Compound, Symmetry, Case, Functional, Remark, Result
a-InGaZnO (In:Ga:Zn = 2:1:3), -, "O atom (bonded to 1 In, 1 Ga and 1 Zn; 2.20 Å from the defect) at interstitial H (charge -1; as H on metal; nearest metals Zn at 1.6 Å, Zn at 1.7 Å, Ga at 2.5 Å, Zn at 2.5 Å and Ga at 3.0 Å)", r2SCAN meta-GGA, "not checked against measurements; a learned potential made the glass; usually not the lowest form at this charge; without the cell's charged background, about 0.2 eV higher per unit of positive charge; with the core hole its sign may differ", "O 1s binding energy shift in the initial-state approximation, relative to the O mean in the pristine film -0.45 eV; O 1s binding energy shift without final-state effects, relative to the same atom in the absence of the defect -0.26 eV"
gas-phase dissociative ionization e⁻ + Sc(NH2)(OEt)2 → Sc(OEt)2⁺ + NH2 + 2 e⁻, -, -, B2GP-PLYP-D3(BJ)//ωB97X-D3(BJ), not checked against measurements, thermochemical threshold at 0 K 9.83 eV
Ga_Si near the Si₃N₄/Al₀.₂₅Ga₀.₇₅N heterointerface on the polar faces, -, "4.0 Å into amorphous Si₃N₄ from interface 1 (metal-polar Al₀.₂₅Ga₀.₇₅N(0001)/Si₃N₄), site bonded to 4 N", r2SCAN meta-GGA, one site in one model; shallow levels aren't counted; its rebonding leaves an atom further out short of a bond, "preferred charge state in the p-type limit (Fermi level at the Al₀.₂₅Ga₀.₇₅N VBM) 1 e; q(EF = E_CBM), Al₀.₂₅Ga₀.₇₅N -1 e"
bare wurtzite ZnO(101̄0), -, "ordered monolayer of the phosphonic acid C2H7O3P (R-PO(OH)2 → RPO3H* + H*, R = ethyl, H* on a surface anion), Γ = 3.98 molecules nm⁻², 2/cell", optB88-vdW on rev-vdW-DF2 geometries, "this kind of calculation missed its lab check; such changes were mostly too negative; a proton has passed between the heads, so the equation gives their average form", "change in work function after coating, taken as the vacuum-level step with band bending neglected -0.25 eV"
fcc Rh Σ3(112)[11̄0] symmetrical tilt grain boundary with Pt solute, -, "Rh-site substitution at the loosest site, GB area per solute 0.71 nm²", r2SCAN meta-GGA, this method missed its lab check, segregation energy from substitutional solution in bulk rhodium (negative when the solute is bound) -0.11 eV
hexagonal lanthanum oxide, -, "point defect Zr_{La}, charge 0, spin 1/2, about Cs symmetry, nucleus: La with 7 O at 2.37 to 2.95 Å, 3.57 Å from the atom with the most spin, mean of 2 alike", DD-PBE0 on HSE06 geometries, hardly checked against measurements for such a metal; this charge is never the stable one; the isotropic part lacks core polarization, ¹³⁹La isotropic hyperfine coupling constant -9.70 MHz; anisotropic ¹³⁹La hyperfine coupling constant b (A∥ = a + 2b) 4.80 MHz
(0001) LaF₃ surface, -, "ligand transfer F* + BBr3 → Br* + BFBr2, which hands Br to a top La atom (originally bonded to 9 F), surface unit cell of 1.33 nm²", transition-state theory on HSE06-D3(BJ)//r2SCAN+rVV10, r2SCAN+rVV10 missed its lab check on barriers; a lower path may exist, "base-10 logarithm of the forward rate constant in s⁻¹ at 150 °C, with the adsorbed state as the initial state 5.3; base-10 logarithm of the forward rate constant in s⁻¹ at 250 °C, with the adsorbed state as the initial state 6.8; base-10 logarithm of the forward rate constant in s⁻¹ at 350 °C, with the adsorbed state as the initial state 7.8"
"tetragonal (P42/nmc) phase of HfO₂ doped with Ca on 6.25% of cation sites, with 3.12% of the O sites vacant for charge compensation", -, "polar-phase (001) in-plane lattice, ε∥ = 0%, this phase in its lowest-energy epitaxial orientation, single quasirandom Hf₃₀Ca₂O₆₂ supercell", r2SCAN meta-GGA, "the same calculation in r2SCAN+rVV10 missed its lab check; the tetragonal cell is distorted, and is tetragonal only on average", energy referenced to the polar Pca21 film 4.7 meV per formula unit
a-InGaO (In:Ga = 1:1), -, "Ga atom (bonded to 5 O; to 6 O without the defect; 3.30 Å from the defect) at interstitial H (charge +1; as a hydroxyl; nearest metals Ga at 2.3 Å, Ga at 2.5 Å, In at 2.7 Å, In at 2.8 Å and Ga at 3.3 Å)", r2SCAN meta-GGA, "such values missed their lab check; a learned potential made the glass; includes a lasting rearrangement of the glass; the sign means little, as η is near 1", ⁷¹Ga quadrupole coupling constant (C_Q) -20.3 MHz; quadrupole asymmetry parameter η 0.99
p(2×2) asymmetric-dimer reconstruction of clean Si(100), -, "Cl atom (bonded to Si of the surface) of the adsorbed product of the step SiCl3* → SiCl2* + Cl* (earlier: Si2Cl6 dissociates at its bond to SiCl3; SiCl3 = trichlorosilyl), 0.85 nm⁻² coverage", r2SCAN on r2SCAN+rVV10 geometries, the product may have lower forms, "atoms-in-molecules (AIM) charge on Cl in the ground state -0.76 e; Cl Bader charge (core-hole state, incl. hole charge) -0.03 e; ΔN_Bader of the adsorbate (core-hole state minus ground state, overestimates charge transfer) 0.15"
"H₃PO₄-aided water scission of the Si-O bond in SiF₃-OH, in the aqueous phase", -, "associative pathway, 3 additional explicit waters, etchant concentration 1 mol/L", LC-ωPBE-D3(BJ)/SMD//B3LYP-D4, this method missed its lab check, "free energy of the pre-reaction complex with respect to the isolated reactants at 25 °C 7.6 kJ/mol; Gibbs free energy of the first transition state (Si-O bond formation) relative to the separated reactants at 25 °C 40.8 kJ/mol; ΔG of the first intermediate (adduct) vs. separated reactants at 25 °C 15.4 kJ/mol; Gibbs free energy of TS2 (2 H transfers) relative to the separated reactants at 25 °C 18.0 kJ/mol; ΔG(IM2) relative to isolated reactants (adduct, T = 25 °C) 6.7 kJ/mol; Gibbs free energy of the third intermediate (adduct) relative to the separated reactants at 25 °C 13.2 kJ/mol"
TaF₄ adsorbed on silicon-terminated TaSi₂(101̄2) after deposition of 15.7 at./nm² of silicon, -, 1.53 nm² surface supercell, rev-vdW-DF2, the surface itself rearranges; the layer rearranges into a lower form than its reference; the layer is metastable, total net Bader charge summed over the adsorbate atoms 0.06 e; ΔWF on adsorption 0.35 eV; highest-frequency harmonic mode of the adsorbate 643 cm^-1
the reaction acac* → CH3C(O)CHC(CH2)O* + H* on Ir(100), -, acac: acetylacetonate, harmonic transition-state theory on rev-vdW-DF2, this method missed its lab check on barriers, log10 of the forward rate constant in s⁻¹ at 200 °C 7.8; log10 of the forward rate constant in s⁻¹ at 300 °C 8.6; log10 of the forward rate constant in s⁻¹ at 400 °C 9.1; log10 of the backward rate constant in site⁻¹ s⁻¹ at 300 °C and unit coverages 3.7
nickel monoaluminide, Pm3̄m, "bound I–vacancy pair, with the vacancy on the Ni site,, I adjacent to 8 Al and 6 Ni, including the cost of creating the Ni vacancy, relative to gas-phase I2 and pure nickel", RPBE on rescaled r2SCAN geometries, not checked against measurements, dissolution energy neglecting zero-point vibrations 6.37 eV; solution energy including r2SCAN zero-point energy 6.39 eV
AlPt, P2₁3, "unsupported (100) film with a thickness of 4.88 nm, made, 40 atomic planes, Al/Pt-terminated top and bottom, each cut 0.92 Å above the next Al/Pt plane, 300 K, J ∥ higher-σ in-plane <100> axis, site-projected within atomic spheres", r2SCAN meta-GGA, -, "layer-resolved ballistic conductance fraction (layer 19 from the top, mixed Al–Pt plane) 2.2 %; layer-resolved ballistic conductance fraction (layer 20 from the top, mixed Al–Pt plane) 2.3 %; layer-resolved ballistic conductance fraction (layer 21 from the top, mixed Al–Pt plane) 2.2 %; layer-resolved ballistic conductance fraction (layer 22 from the top, mixed Al–Pt plane) 2.4 %; layer-resolved ballistic conductance fraction (layer 23 from the top, mixed Al–Pt plane) 2.2 %; layer-resolved ballistic conductance fraction (layer 24 from the top, mixed Al–Pt plane) 2.3 %"
baddeleyite-type hafnium oxide, -, "point defect Taᵢ, most stable geometry for each charge state", r2SCAN meta-GGA, not checked against measurements, "minimum principal component of the elastic dipole tensor, charge state +1, Fermi level at the valence band maximum (positive for expansion) 9.1 eV; middle principal elastic dipole moment at charge +1, Fermi level at VBM (sign convention: positive expands the crystal) 20.8 eV; largest eigenvalue of the defect force-dipole tensor at charge +1, with the Fermi level at the valence band edge (positive when the defect expands the lattice) 23.6 eV"
Si-Si bond oxidation of SiF₃-SiF₃ (silicon cluster model) by H₂O₂ in aqueous solution, -, "with 3 extra water molecules treated explicitly, 1 mol L⁻¹ etchant, oxidation via a multistep mechanism", ωB97M-V/SMD//B3LYP-D4, this method missed its lab check, "gas-phase electronic contribution to the activation free energy at 25 °C -3.8 kJ/mol; implicit solvation contribution to the free energy barrier at 25 °C 23.5 kJ/mol; zero-point energy contribution to the Gibbs free energy of activation at 25 °C -1.0 kJ/mol; ΔH‡_thermal (25 °C, excl. ZPE) -2.3 kJ/mol; entropic component of the activation free energy (−TΔS, 25 °C) 10.1 kJ/mol"
[Zr(C₆H₅O₇)(H₂O)₅]+ in aqueous media, -, "square antiprismatic, singlet, ligand bound by 1 alcohol O and 2 carboxyl O, protonated at carboxyl O; ligand, in any protonation state: citrate", B3LYP-D4/C-PCM with no outer waters, -, maximum harmonic vibrational wavenumber 3824 cm^-1
a-InGaZnO₄ at a low density of 4.75 g/cm³, -, "In atom (neighbours O at 2.05, 2.11, 2.19, 2.23 and 2.34 Å; H at 2.13 Å; nearest metal Zn at 3.01 Å; 2.13 Å from the defect) at an O vacancy holding one H (charge 0; as H on metal; the missing O was bonded to 2 In and 1 Zn; nearest metals In at 2.1 Å, Zn at 2.2 Å, In at 2.4 Å, Ga at 3.1 Å and Ga at 3.8 Å)", r2SCAN meta-GGA, not checked against measurements; a learned potential made the glass; it may ionize in a larger cell; this method's Ga and In couplings were 30 to 70% too small in two measured radicals; the isotropic part lacks core polarization; this form is never the stable one in HSE06, isotropic hyperfine constant A_iso of ¹¹⁵In 147 MHz; A_min(¹¹⁵In) (hyperfine principal value of smallest magnitude) 140 MHz; middle eigenvalue of the In-115 hyperfine matrix (ordered by magnitude) 141 MHz; principal hyperfine parameter Aii of ¹¹⁵In (largest in magnitude) 162 MHz
gas-phase dissociative ionization e⁻ + SiCl3(iPr-amd) → SiCl3 + iPr-amd⁺ (rearranged) + 2 e⁻, -, "iPr-amd: N,N'-diisopropylacetamidinato", ωB97M-V//ωB97X-D3(BJ), not checked against measurements, thermochemical threshold at 0 K 9.87 eV
α-quartz germanium dioxide, P3₁21, "point defect Mg_{Ge}, spin state with total moment 1 μB for defect charge +1 and 0 μB for defect charge 0", DD-r2SCAN, it has rearranged away from the named sites; the same atoms are lower as another defect; such values missed their lab check, "vertical optical emission energy, conduction band to defect, charge +1 before capture 3.33 eV; vertical photoionisation energy for electron release from charge state 0 6.34 eV; vertical emission energy for radiative hole capture at charge state 0 1.48 eV; optical ionization energy (vertical) for hole detrapping from charge +1 4.50 eV"
CH₃OH* → CH₂OH* + H* step on the (0001) facet of Ru precovered with 0.6 p-cymene per nm², -, "1.59 nm² cell, cymene: p-cymene", harmonic transition-state theory on optB88-vdW//rev-vdW-DF2, the same calculation in rev-vdW-DF2 missed its lab check on clean surfaces' barriers, log10 of the forward rate constant in s⁻¹ at 200 °C 5.3; log10 of the forward rate constant in s⁻¹ at 300 °C 6.5; log10 of the forward rate constant in s⁻¹ at 400 °C 7.3; log10 of the backward rate constant in site⁻¹ s⁻¹ at 300 °C and unit coverages 5.5
cubic yttrium oxide, Ia3̄, "point defect Fe_{Y}, Y site type: 6 × O at mean 2.28 Å, spin polarization 5 μB at q = 0 and 4 μB at q = -1", HSE06 hybrid DFT, -, ε(-/0) − Ev 3.29 eV; Ec − ε(-/0) 2.37 eV
AlSc, Pm3̄m, "point defect Nb_{Al}, rich limits from the elemental reference phases or the onset of spontaneous vacancy formation, neglecting secondary compound phases", RPBE on r2SCAN geometries, not checked against measurements, dissolution energy of Nb from bulk Nb (Sc-rich) -0.63 eV; dissolution energy of Nb from bulk Nb (Al-rich) 0.24 eV